Simulation summary

cubic yttrium oxide in Ia-3, #206, Hf replacing Y adjacent to N replacing O, charge +1, spin 1/2, on the Y site with 6 O at a mean 2.28 Å, about C1 symmetry, nucleus: Y with 5 O at 2.24 to 2.33 Å and 1 N at 2.40 Å, 2.4 Å from the atom with the most spin; hybrid DFT (HSE06) (remark: the isotropic part lacks core polarization); ⁸⁹Y isotropic hyperfine coupling constant 5.72 MHz; ⁸⁹Y uniaxial hyperfine constant (A∥ − a<sub>iso</sub>)/2 -0.33 MHz
HfSiO4 in I41/amd, F on O's site next to Y on Hf's site, charge -1, spin 1/2, about Cs symmetry, nucleus: Y with 7 O at 2.20 to 2.37 Å and 1 F at 2.34 Å, part of the defect, 4.19 Å from the atom with the most spin; r2SCAN on HSE06 geometries (remark: this charge is never the stable one; the isotropic part lacks core polarization); ⁸⁹Y isotropic hyperfine coupling constant -0.04 MHz; ⁸⁹Y uniaxial hyperfine constant (A∥ − a<sub>iso</sub>)/2 -0.02 MHz
HfZrO4 in Pc, C on O's site next to Y on Hf's site, polar orthorhombic phase, Hf and Zr in alternate (001) planes, charge 0, spin 1/2, on the O site with 2 Hf and 2 Zr at a mean 2.19 Å, about C1 symmetry, nucleus: Y with 7 O at 2.16 to 3.02 Å and 1 C at 2.61 Å, part of the defect, 2.61 Å from the atom with the most spin; r2SCAN on HSE06 geometries (remark: this charge is never the stable one; the isotropic part lacks core polarization); ⁸⁹Y isotropic hyperfine coupling constant -10.0 MHz; ⁸⁹Y uniaxial hyperfine constant (A∥ − a<sub>iso</sub>)/2 -2.90 MHz